Calculated properties

1. MgZnSi2O6 (R3): rSCAN (remark: doubtful: it includes the strain energy of another functional's geometry) energy relative to the composition-weighted average of ZnSiO3 and MgSiO3 in their R32 forms -8.378 meV/atom